Simulation summary

compound  space group  case  method  remark  result
Mo (molybdenum)  Im-3m, No. 229  [1-10] step on the (110) surface, one atomic layer in height, derived from (3 3 -2) without reconstruction, steps separated by terraces of width 4.7 Å  RPBE on rescaled PBEsol geometries  the same calculation in r2SCAN+rVV10 missed its lab check  formation energy per step-edge period 641 meV; step energy per unit length 142.7 meV/Å
a parallel bilayer of WS2 sliding from AbA BcB to AbA CaC stacking  -  sites lettered from the bottom, anions in capitals  HSE06-D3(BJ) on r²SCAN+rVV10 geometries  not checked against measurements  change in the vacuum-to-vacuum electric potential difference, top minus bottom 95.2 mV; switchable P_2D (half the absolute change in vertical dipole per area) 0.421 pC/m
NiCl$_2$(10-14)  -  top Ni atom (originally bonded to 5 Cl) carrying 1 DME (DME = 1,2-dimethoxyethane), 1.44 nm² surface cell  r²SCAN+rVV10  -  Bader net atomic charge (NAC) of Ni 1.17 e; total Bader charge on the ligands 0.10 e; Δz(Ni), outward positive 0.15 Å; d$_{min}$(Ni–surface) 2.33 Å; number of bonds anchoring the nickel atom to the surface that remain 5
the gas-phase dissociative electron attachment e⁻ + SnH2(NMe3) → SnH(NMe3) + H⁻  -  -  PBE0-D3(BJ)//ωB97X-D3(BJ)  not checked against measurements  0 K thermochemical limit for the reaction 2.07 eV
clean (100)-oriented TiN surface  -  reaction [C6H4N3]* + MoCl5 → Cl* + [C6H4N3]MoCl4* at a full inhibitor layer of benzotriazole (bound by benzotriazole → C6H4N3* + ½ H2; 5.0 per nm²), cell footprint 1.78 nm², gas pressure set to 10 Pa  transition-state theory on r²SCAN+rVV10  not checked against measurements; a structure isn't fully relaxed; from a constrained structure, not a true saddle; its electronic state is in doubt; the adsorbed precursor is ionized, so this holds only at about one per cell; the final products' energy is unknown; with estimated vibrations  base-10 logarithm of the per-site net rate in s⁻¹ at 250 °C, assuming no competing reactions -50.5; base-10 logarithm of the per-site net rate in s⁻¹ at 400 °C, assuming no competing reactions -39.8; base-10 logarithm of the per-site net rate in s⁻¹ at 550 °C, assuming no competing reactions -32.9
the aqueous cleavage of the Si-O bond of SiF2-O in the ring SiF2O(SiH2O)3 (a cluster model of SiO2) by F⁻  -  3 further explicit waters, etchant at 1 mol/L, an alternative to the lowest path found, associative path  ωB97M-V/C-PCM//B3LYP-D4  this method missed its lab check  maximum Gibbs energy rise from the reactants or any minimum to a later transition state at 25 °C 54.2 kJ/mol
the aqueous equilibrium [TiCl(OH)(H2O)4]²⁺ ⇌ [TiOCl(H2O)4]⁺ + H⁺  -  -  ωB97M-V/SMD//B3LYP-D4 with no outer waters and a literature proton hydration energy  this method missed its lab check; the method's mean absolute error on like measurements is 4.1 log units  ionisation constant pKa at 25 °C -12.5; Δ$_r$G° at 25 °C -71.4 kJ/mol
selenium–silver neutral-atom pair in isolation  -  most stable electronic state found  scalar-relativistic r²SCAN  -  highest occupied molecular orbital (HOMO) energy at r = 0.7 Å -2.58 eV; highest occupied molecular orbital (HOMO) energy at r = 0.8 Å -3.81 eV; highest occupied molecular orbital (HOMO) energy at r = 0.9 Å -5.98 eV; highest occupied molecular orbital (HOMO) energy at r = 1 Å -6.23 eV; highest occupied molecular orbital (HOMO) energy at r = 1.1 Å -5.94 eV; highest occupied molecular orbital (HOMO) energy at r = 1.2 Å -5.87 eV